At the r²SCAN+rVV10 level, the (0001) surface of Na2SeS (P-6m2) shows a surface energy per unit area of 0.5 J m⁻².
According to r²SCAN+rVV10, the (01-12) AlBPN surface (#160) has a surface energy per unit area of 2.0 J m⁻².
According to r²SCAN, the (130) Cs₃GdSc₂O₆ surface (#12) has a surface energy per unit area of 0.3 J m⁻².
At the r²SCAN level, the (01-15) Pb₅Hf₄ZrO₁₅ surface (#160) shows a surface energy per unit area of 1.2 J m⁻².
According to r²SCAN, the (211) TiMo₂Au surface (#131) has a surface energy per unit area of 2.3 J m⁻².
According to r²SCAN+rVV10, the (010) CsRbAl₆O₄N₄ surface (#21) (remark: may be polar) has a surface energy per unit area of 2.3 J m⁻².
At the r²SCAN level, the (01-12) Na₄Sn₂Si₃O₁₂ surface (#167) shows a surface energy per unit area of 1.0 J m⁻².
At the r²SCAN level, the (013) AgInSnSe₂S₂ surface (#74) shows a surface energy per unit area of 0.4 J m⁻².
At the r²SCAN level, the (101) surface of CaCu(PO4)(OH) (P212121) shows a surface energy per unit area of 0.8 J m⁻².
According to r²SCAN+rVV10, the (13-3) Cu₂SiSe₃ surface (#9) (remark: may be polar) has a surface energy per unit area of 0.5 J m⁻².
At the r²SCAN+rVV10 level, the (110) surface of Sr6Bi2Te3 (C2/m) shows a surface energy per unit area of 0.5 J m⁻².
According to r²SCAN+D4, the (010) NiTeSe surface (#31) has a surface energy per unit area of 0.6 J m⁻².
According to r²SCAN, the (114) surface of ScHf5Pd16Si7 (I4mm) has a surface energy per unit area of 1.9 J m⁻².
According to r²SCAN, the (10-13) surface of TiMoC2 (P63/mmc) has a surface energy per unit area of 2.8 J m⁻².
According to r²SCAN+U+rVV10, the (010) In₂W₂O₇ surface (#14) has a surface energy per unit area of 0.3 J m⁻².
According to r²SCAN, the (30-32) DyNiTl surface (#189) (non-spin-polarized) has a surface energy per unit area of 1.1 J m⁻².